First-principles data

| Crystal | Symmetry | Case | Functional | Remark | Result |
|---|---|---|---|---|---|
| Ta2N | P-31m | gold replacing nitrogen, most favorable crystallographically distinct site, rich conditions limited only by the pure elements or spontaneous vacancies, no other intermetallics or compounds included | optB86b-vdW on r2SCAN geometries | not checked against measurements | Au impurity formation energy in the Ta-rich limit, referenced to bulk Au 5.78 eV; Au impurity formation energy in the N-rich limit, referenced to bulk Au 8.88 eV |
| a-SiN:H ([H] = 20 at.%, cell composition Si44N62H26) | - | one Ne atom, lowest-energy site in one cell, centered 2.18 Å from the nearest atom of the pristine glass, shortest contact Ne–H 2.26 Å | r2SCAN+rVV10 | not checked against measurements; the glass is a bond-switching model | E(host + dissolved gas) − E(host) − E(free gas) 0.01 eV; solution-energy zero-point correction ΔE_ZPE 0.02 eV |
| TiSi2 | Fddd | zinc replacing titanium, Δμi ≤ 0 and vacancy E_f ≥ 0 as the only bounds on the rich limits, no limits from other compounds | DFT (r2SCAN) | not checked against measurements | Zn impurity formation energy in the Ti-rich limit, referenced to bulk Zn 3.73 eV; Zn impurity formation energy in the Si-rich limit, referenced to bulk Zn 2.14 eV |
| OH-containing amorphous SiO2 (OH/Si molar ratio 1/6, cell composition Si36O75H6) | - | one H2 molecule, lowest-energy site in one cell, centered 2.94 Å from the nearest atom of the pristine glass, shortest contact H–O 2.71 Å | rev-vdW-DF2 on r2SCAN+rVV10 geometries | not checked against measurements; the glass is a bond-switching model | E(host + dissolved gas) − E(host) − E(free gas) -0.12 eV |
| amorphous silicon oxycarbide with 9% C and no H (modelled as Si42C10O64) | - | one He atom, at one cell's lowest site, centred 3.01 Å from the nearest atom of the undisturbed glass, closest contact He to O 3.01 Å | rev-vdW-DF2 on r2SCAN+rVV10 geometries | not checked against measurements; the glass is a bond-switching model | E(host + dissolved gas) − E(host) − E(free gas) -0.06 eV |
| Ti2AlC | P6_3/mmc | molybdenum replacing aluminum | PBEsol on r2SCAN geometries | not checked against measurements | Mo impurity formation energy, referenced to bulk Mo and bulk Al 2.12 eV |
| Si27C18O45H54 model of porous organosilicate glass (SiCOH) with two methyls for every three silicon atoms | - | one He atom, lowest-energy site in one cell, centered 2.74 Å from the nearest atom of the pristine glass, shortest contact He–H 2.78 Å | rev-vdW-DF2 on r2SCAN+rVV10 geometries | not checked against measurements; the glass is a bond-switching model | E(host + dissolved gas) − E(host) − E(free gas) -0.04 eV |
| Ti2CN | I41/amd | Co on Ti's site, an ordered alloy | PBEsol on r2SCAN geometries | not checked against measurements | Co impurity formation energy, referenced to bulk Co and bulk Ti 4.68 eV |